DFT results

In-doped, O-deficient anatase TiO<sub>2</sub> (2 In_Ti + 1 V_O in 16 f.u.), most favorable arrangement found, cell and ions relaxed, space group Pm, axes referred to ideal anatase, a ≤ b by PBEsol on r²SCAN+rVV10 geometries (remark: this method missed its lab check) → high-frequency dielectric constant along a 6.01, high-frequency dielectric constant along b 6.39, ε<sub>∞</sub> (E ∥ c) 5.84
Al-doped, O-deficient anatase TiO<sub>2</sub> (2 Al_Ti + 1 V_O in 24 f.u.), lowest-energy configuration found, relaxed to zero stress, space group P2/m, parent anatase axes with a ≤ b by DFT (LDA) (remark: the same calculation in PBEsol on the r2SCAN+rVV10 structure missed its lab check) → high-frequency dielectric constant along a 6.41, high-frequency dielectric constant along b 6.22, ε<sub>∞</sub> (E ∥ c) 5.89
Sc-doped, O-deficient anatase TiO<sub>2</sub> (2 Sc_Ti + 1 V_O in 24 f.u.), stress-free Pmm2 phase, lowest-energy configuration sampled, parent anatase axes ordered a ≤ b by DFT (LDA) (remark: the same calculation in PBEsol on the r2SCAN+rVV10 structure missed its lab check) → high-frequency dielectric constant along a 6.55, high-frequency dielectric constant along b 6.31, ε<sub>∞</sub> (E ∥ c) 5.95
anatase-phase TiO<sub>2</sub> with 1 Ti replaced by Er and 1 O replaced by F in a cell of 8 formula units, lowest-energy arrangement identified, unstressed, Cm, a ≤ b in the ideal anatase setting by DFT-PBEsol (remark: the same calculation in PBEsol on the r2SCAN+rVV10 structure missed its lab check) → high-frequency dielectric constant along a 5.77, high-frequency dielectric constant along b 6.24, ε<sub>∞</sub> (E ∥ c) 5.66
RP-phase Sr<sub>3</sub>Ti<sub>2</sub>O<sub>7</sub> with 4 Ba_Sr per 2 f.u., lowest arrangement found, stress-free, space group Fmm2, the ideal Ruddlesden-Popper cell's axes a ≤ b by DFT-PBEsol (remark: the same calculation in PBEsol on the r2SCAN+rVV10 structure missed its lab check) → high-frequency dielectric constant along a 5.57, high-frequency dielectric constant along b 5.57, ε<sub>∞</sub> (E ∥ c) 5.39
rocksalt MgO/CaO (110) superlattice, alternating 1 and 1 cation layers, zero stress, space group P4/mmm, pseudocubic axes with a ≤ b by DFT (LDA) (remark: the same calculation in PBEsol on the r2SCAN+rVV10 structure missed its lab check) → high-frequency dielectric constant along a 3.68, high-frequency dielectric constant along b 3.68, ε<sub>∞</sub> (E ∥ c) 3.64
perovskite SrHfO3 with 1 Y for Hf and 1 F for O in 8 formula units, lowest arrangement found, stress-free, space group P1, pseudocubic axes a ≤ b ≤ c by DFT (LDA) (remark: the same calculation in PBEsol on the r2SCAN+rVV10 structure missed its lab check) → high-frequency dielectric constant along a 4.27, high-frequency dielectric constant along b 4.36, ε<sub>∞</sub> (E ∥ c) 4.36
perovskite CaHfO3, (001) film at +1% biaxial strain, space group P21/m, pseudocubic axes a ≤ b by DFT-PBEsol (remark: the same calculation in PBEsol on the r2SCAN+rVV10 structure missed its lab check) → high-frequency dielectric constant along a 4.46, high-frequency dielectric constant along b 4.40, ε<sub>∞</sub> (E ∥ c) 4.44
rutile TiO<sub>2</sub> with 1 Ti replaced by Al and 1 interstitial hydrogen in a supercell of 8 formula units, lowest-energy configuration found, (101) film coherently strained to RuO<sub>2</sub>, space group P1, ideal rutile axes by DFT (LDA) (remark: the same calculation in PBEsol on the r2SCAN+rVV10 structure missed its lab check; for one orientation of the dopants) → high-frequency dielectric constant along a 6.80, high-frequency dielectric constant along b 6.51, ε<sub>∞</sub> (E ∥ c) 7.61
anatase TiO2, (001) film clamped to the lattice of CaRuO3, space group I41/amd, the ideal anatase cell's axes a ≤ b by DFT-PBEsol (remark: the same calculation in PBEsol on the r2SCAN+rVV10 structure missed its lab check) → high-frequency dielectric constant along a 6.88, high-frequency dielectric constant along b 6.88, ε<sub>∞</sub> (E ∥ c) 6.35
Al/V co-substituted rutile TiO<sub>2</sub> (1 Al and 1 V per 8 f.u., each replacing one Ti), lowest-energy configuration found, relaxed to zero stress, space group P1, parent rutile axes with a ≤ b by DFT-PBEsol (remark: the same calculation in PBEsol on the r2SCAN+rVV10 structure missed its lab check) → high-frequency dielectric constant along a 6.45, high-frequency dielectric constant along b 6.55, ε<sub>∞</sub> (E ∥ c) 7.63
rutile TiO2 with 2 La for Ti and 2 Cl for O in 8 formula units, lowest arrangement found, stress-free, space group P1, the ideal rutile cell's axes a ≤ b by PBEsol on r²SCAN+rVV10 geometries (remark: this method missed its lab check; the rutile cell is probably only metastable; the rutile cell is partly reconstructed) → high-frequency dielectric constant along a 5.17, high-frequency dielectric constant along b 5.17, ε<sub>∞</sub> (E ∥ c) 5.61
perovskite compound SrZrO<sub>3</sub>, space group Pnma, zero stress, pseudocubic axes with a ≤ b ≤ c by DFT-PBEsol (remark: the same calculation in PBEsol on the r2SCAN+rVV10 structure missed its lab check) → high-frequency dielectric constant along a 4.65, high-frequency dielectric constant along b 4.68, ε<sub>∞</sub> (E ∥ c) 4.68
perovskite-phase CaTiO<sub>3</sub> with La occupying 3 of the Ca sites and Al occupying 3 of the Ti sites in 8 formula units, one special quasirandom structure, stress-free, space group P1, pseudo-cubic axes ordered a ≤ b ≤ c by DFT-PBEsol (remark: the same calculation in PBEsol on the r2SCAN+rVV10 structure missed its lab check) → high-frequency dielectric constant along a 5.47, high-frequency dielectric constant along b 5.51, ε<sub>∞</sub> (E ∥ c) 5.35
RP-phase Sr<sub>4</sub>Ti<sub>3</sub>O<sub>10</sub>, (001) film at +1% biaxial strain, space group Cmce, the ideal Ruddlesden-Popper cell's axes a ≤ b by DFT (LDA) (remark: the same calculation in PBEsol on the r2SCAN+rVV10 structure missed its lab check; one mode may be slightly unstable) → high-frequency dielectric constant along a 5.74, high-frequency dielectric constant along b 5.74, ε<sub>∞</sub> (E ∥ c) 5.55
Te-alloyed anatase TiO<sub>2</sub> with 1 Te on the Ti sublattice per 16 formula units, P-4m2, cell relaxed at zero pressure, axes as in ideal anatase with a ≤ b by DFT (LDA) (remark: the same calculation in PBEsol on the r2SCAN+rVV10 structure missed its lab check; functionals give different space groups; the gap is narrow, which makes responses unsure) → high-frequency dielectric constant along a 7.52, high-frequency dielectric constant along b 7.52, ε<sub>∞</sub> (E ∥ c) 6.71